First-principles data

Compound & Space group & Case & measured & Functional & Formation energy from the elements [eV/atom] \\
\hline
NiTa$_{2}$O$_{4}$Se$_{2}$ & P-1 & - & - & r2SCAN+rVV10 & -2.03 \\
KClF$_{6}$ & R-3 & - & - & DFT (r2SCAN) & -1.27 \\
β-FeSe & P4/nmm & - & formation enthalpy -75.3 kJ/mol (298 K) & r2SCAN+rVV10 & -0.38 \\
B$_{2}$O$_{3}$ & P6$_{3}$ & - & B2O3 (hexagonal, P3121): formation enthalpy -1272 kJ/mol & r2SCAN+rVV10 & -2.48 \\
Ti$_{2}$MgSe$_{3}$ & P6$_{3}$/mmc & - & - & DFT (r2SCAN) & -1.25 \\
CrNa$_{3}$O$_{4}$ & Pnma & - & - & r2SCAN+U & -1.96 \\
LuYMoFe3 & P63mc & - & - & DFT (r2SCAN) & 0.08 \\
WSnRaO$_{6}$ & P2$_{1}$/c & - & - & DFT (r2SCAN) & -2.45 \\
In$_{3}$ScO$_{6}$ & Pcca & - & - & DFT (r2SCAN) & -2.34 \\
SiNF & Pca2$_{1}$ & ISPIN = 1 & - & r2SCAN+rVV10 & -2.23 \\
Rh$_{2}$Y$_{3}$Ge & Pnma & - & - & DFT (r2SCAN) & -0.81 \\
SiO2 & Fd-3m & - & formation enthalpy -216.1 kcal/mol (β-cristobalite, 298 K) & hybrid DFT (HSE06) & -2.92 \\
Rh5Pt & Cmmm & - & - & DFT (r2SCAN) & -0.02 \\
Zr2Rh3Si4 & Cmce & - & - & DFT (r2SCAN) & -1.00 \\
Nb$_{3}$K$_{2}$SbO$_{11}$ & P1 & - & - & DFT (r2SCAN) & -2.53 \\
MgCuGe$_{3}$N$_{5}$ & Cc & - & - & DFT (r2SCAN) & -0.30 \\
Ti$_{5}$Na$_{2}$Se$_{8}$ & Cm & - & - & DFT (r2SCAN) & -1.31 \\
MoZn$_{3}$O$_{5}$ & P3 & - & - & DFT (r2SCAN) & -1.76 \\
Nb$_{5}$CrO$_{6}$ & P4/mmm & - & - & DFT (r2SCAN) & -2.14 \\
TiIrO4 & Pc & - & - & DFT (r2SCAN) & -2.08 \\
VFeO$_{3}$ & R3c & - & - & r2SCAN+U & -2.10 \\
rhombohedral Al$_{2}$RuVO$_{6}$ & R32, No. 155 & - & - & r2SCAN+U & -2.54 \\
AgBI4 & Cmcm & - & - & DFT (r2SCAN) & -0.09 \\
AuP & Imma & ISPIN = 1 & - & r2SCAN+rVV10 & -0.10 \\
NiLi$_{2}$O$_{2}$ & Cmc2$_{1}$ & - & - & r2SCAN+U & -1.64 \\
Ti$_{2}$SiO$_{6}$ & Pnma & - & - & DFT (r2SCAN) & -3.15 \\
Na3Li2Fe3Zr2Ti2O15 & P321 & - & - & DFT (r2SCAN) & -2.57 \\
SrReO3 & Pnma & - & - & DFT (r2SCAN) & -2.31 \\
ZrCa$_{3}$O$_{5}$ & Cmcm & - & - & DFT (r2SCAN) & -3.35 \\
Bi$_{2}$GeSe$_{4}$ & R-3m & - & - & r2SCAN+rVV10 & -0.36 \\
SnIn$_{2}$O$_{2}$ & I4/mmm & - & - & r2SCAN+rVV10 & -1.21 \\
CuLa$_{4}$P$_{4}$O & C2/m & - & - & r2SCAN+rVV10 & -1.82 \\